Computed values

- Ge-I, As-B pair (As_{Ge}–B_{Ge}), at the measured lattice, charge 0, atom: As with 1 B at 2.18 Å and 3 Ge at 2.52 Å, part of the defect: PBEsol ΔSCF on r2SCAN geometries (remark: such values missed their lab check; one k-point can split like atoms by about 0.3 eV; less sure, as charge may have moved towards the hole) As 3d core-level shift with respect to As_Ge in the +1 charge state -0.19 eV
- Si3Ti5 (space group P63/mcm, hexagonal), (10-11) face, outer planes as cut: TiSi/Ti/Si/Ti2 at depths of 0.0/0.3/0.4/1.0 Å: RPBE//rev-vdW-DF2 (remark: not checked against measurements) electron work function 3.8 eV [expt.: Si3Ti5 (P63/mcm): work function 3.71 eV]
- a 3-atom Ni cluster on α-cristobalite SiO2(101) with 4.9 single silanols per nm², lowest form found, unreacted with the surface: rev-vdW-DF2 (remark: the same calculation in r2SCAN+rVV10 missed its lab check; rests on an intact structure that is metastable against reacting with the surface; the flat form isn't level) binding energy per atom relative to isolated adatoms (positive = bound) 0.86 eV, E_form per atom (vs. bulk metal) 2.51 eV
- W (space group Im-3m, cubic), freestanding 4.04 nm (110) film, 18-layer slab: RPBE on rescaled r2SCAN geometries (remark: this method missed its lab check on elements' work functions) WF 4.65 eV
- uncovered (0001) face of ruthenium, C atom (bonded to 3 H and N; one of 6 alike) of intact adsorbed SiH(NMe2)3, adsorbed at a surface density of 0.99 × 10¹⁴ per cm²: RPBE ΔSCF on r2SCAN+rVV10 geometries (remark: not checked against measurements; at best metastable, as a reacted form is lower) ΔE_B(C 1s) relative to gas-phase 3DMAS (C bound to 3 H and N), with Φ of the adsorbate-free surface added to the adsorbate's E_B -0.38 eV
- a-Si3N4 with an areal density of 4.3 per nm² for NH2 and 4.3 per nm² for NH, reaction Mo(C6H6)2 → Mo(C6H6)* + C6H6, 1.16 nm² surface unit cell: rev-vdW-DF2//r2SCAN+rVV10 (remark: r2SCAN+rVV10 missed its lab check on barriers; a lower path may exist; its edge-sharing tetrahedra may be unusually reactive; one patch of a glass that a learned potential made; the saddle may be that of another motion; the slab has a lower form) E_a from the adsorbed state 2.07 eV
- amorphous InGaZnO4 film surface with an areal OH density of 6.9/nm², Mo(CO)6 adsorbed, 1.16 nm² surface unit cell: r2SCAN+rVV10 (remark: one patch of a glass that a learned potential made; the slab has a lower form) shortest O–H distance between the molecule and the surface (O in the molecule, H in the surface) 2.16 angstrom, net Bader charge on the adsorbed molecule -0.03 e
- clean monoclinic HfO2(-111) surface, band of the antisymmetric C-H stretch of CH3 bonded to N (the higher in wavenumber of 2 such; one mode per cell) at the reacting site after the step SiMe3(NMe2) → SiMe3* + NMe2*, 1.3 nm² supercell: PBEsol (remark: such values missed their lab check in r2SCAN+rVV10; the product may have lower forms) ω_harm 3001 cm-1
- gas-phase dissociation Ta(NtBu)(NEtMe)2 → Ta(NtBu)(NEtMe) + NEtMe: PBE0-D3(BJ)//ωB97X-D3(BJ) (remark: not checked against measurements) bond dissociation energy D_0 3.91 eV
- CaSi2 (space group R-3m, rhombohedral), jump of one matrix calcium atom into an adjacent vacant calcium site, jump vector (0, 1, 0) in fractional coordinates, jump length 3.87 Å: PBEsol (remark: not checked against measurements) forward hop barrier 1.14 eV
- non-crystalline In–Ga–Zn oxide with [In]:[Ga]:[Zn] = 1:1:2, O atom (of a hydroxyl; neighbours Zn at 1.96 Å (which has 4 O), In at 2.13 Å (5 O); H at 0.979 Å; 0.98 Å from the defect) at interstitial H (charge +1; as a hydroxyl; nearest metals Zn at 2.3 Å, In at 2.5 Å, Zn at 2.6 Å, In at 2.7 Å and Zn at 3.2 Å): r2SCAN ΔSCF (remark: a learned potential made the glass; without the cell's charged background, about 0.2 eV higher per unit of positive charge) O 1s XPS binding energy shift vs. the mean over O atoms in the defect-free film 0.82 eV
- Cu(111) without adsorbates, one impact of a neutral 50 eV Ar atom, at normal incidence, aiming point 0.1 Å from the highest Cu atom, line of incidence 0.10 Å from surface Cu and 1.36 Å from Cu at a depth of 2.1 Å, substrate at 0 K, when the force on the projectile peaks: r2SCAN+rVV10 on r2SCAN geometries (remark: not checked against measurements; one trajectory, not a mean) potential energy U, with U = 0 for the slab at rest and the projectile infinitely far away 31.59 eV
- (001)-oriented SrRuO3/P4mm-KNbO3/SrRuO3 heterostructure with RuO2-terminated electrodes under short-circuit boundary conditions, 17 cation planes thick, ending in KO, cubic perovskite SrRuO3 strained to fit the film, abrupt single-domain model, at the interface that the polarization points toward: r2SCAN+rVV10 (remark: not checked against measurements) interlayer spacing between the last cation layer of the film and the first electrode layer 1.95 angstrom, interface-plane rumpling on the electrode side 0.11 angstrom, Bader charge summed over the near half of the electrode, per interface area -0.02 e/nm², mean QTAIM charge of the outermost O atoms in the film -1.09 e, max. height of film O above the film's terminating cation layer -0.10 angstrom
- silicon vacancy near the interface between SiO2 and Si(001) in model 3, 3.3 Å into Si from interface 2, 4-fold Si-coordinated site: HSE06 (remark: one site in one model; the defect moves or rebonds away from this site; a nearby site is lower; a lower state of another sort isn't counted; this method missed its lab check) (+1/-2) charge transition level above the Si VBM 0.94 eV, (+1/-2) charge transition level below the CBM of Si 0.19 eV, +1/-2 trap level above the valence band edge of amorphous SiO2 5.09 eV, thermodynamic transition level (+1/-2), energy below the conduction band minimum of amorphous SiO2 2.38 eV
- Ga in place of one Al atom in the top plane of the Al/Ru-terminated RuAl(110) surface: rev-vdW-DF2 (remark: this method missed its lab check on pure metals) formation energy of substitutional Ga at the Al site relative to GaH3(g) − 3/2 H2(g) and Al(s) -1.22 eV, energy change on moving the impurity to this site from an equivalent site 4.2 Å below the surface -0.43 eV
- gaseous Co(C2H4)2, name: bis(ethylene)cobalt: ωB97X-D3(BJ) Hirshfeld charge of the cobalt atom 0.12 e, Hirshfeld charge on each ethylene ligand -0.06 e, Hirshfeld atomic spin population of cobalt 1.33, Hirshfeld spin population on each ethylene ligand -0.17